Within HSE06-D3//r²SCAN+rVV10, NH2 on GaN(0001) whose topmost Ga atoms carry H at 75% occupancy (not dissociated, surface concentration 0.95E14 cm-2) (remark: not checked against measurements; the slab has an unscreened polarization field; at best metastable, as a reacted form is lower in r2SCAN+rVV10) is found to have an adsorption energy E_ads (negative = exothermic) of -1.67 eV. Within PBEsol on r²SCAN geometries, interstitially incorporated Mo in amorphous MoN (inserted into the largest voids, then relaxed, average over sites) (remark: not checked against measurements; a learned potential made the glass) is found to have a solution energy referenced to bulk Mo of 0.08 eV.